Crystal; System; Functional; Remark; Result
gas-phase reaction GaCl2(NEtMe) → GaHCl2 + MeN=CHMe; -; transition-state theory on ωB97M-V//PBE0-D3(BJ); not checked against measurements; "log10(k∞/s⁻¹) at 200 °C -5.5; log10(k∞/s⁻¹) at 300 °C -2.2; log10(k∞/s⁻¹) at 400 °C 0.1"
Mo_2 cluster supported on a WS2 monolayer; most stable cluster geometry obtained, surface reaction not included; HSE06+D3(BJ)//r2SCAN+rVV10; the same calculation in r2SCAN+rVV10 missed its lab check; "average adatom–adatom binding energy per atom of the cluster, isolated-adatom reference (positive = attractive) 0.99 eV; energy required to detach a single atom from the cluster onto the bare surface as an isolated adatom 1.98 eV; binding energy per atom relative to free atoms (positive = bound) 2.04 eV"